Computed values

crystal, system, method, remark, binding energy Eb of the molybdenum 3d5/2 level with respect to the Fermi energy after calibration to one experimental line [eV], ΔBE(Mo 3d5/2) vs. the substrate peak [eV], initial-state term of ΔEB(Mo 3d5/2) relative to the substrate line [eV], relaxation contribution to the Mo 3d5/2 chemical shift with respect to the substrate peak [eV]
"Mo(110)-(2×1)-O (θ = 1/2, 3-fold hollow sites)", "surface Mo atom (bonded to O and 10 Mo, and to S of the adsorbate; 1.1 Å below the adsorbate-free surface's top heavy atom) beside reacted MeSH (split into CH3S (on Mo) and H (on Mo)), adsorbed at a surface density of 0.89 × 10¹⁴ per cm²", r2SCAN ΔSCF on r2SCAN+rVV10 geometries, "its lab check passed, but had no case like this; other products may be lower", 228.11, 0.22, 0.31, -0.09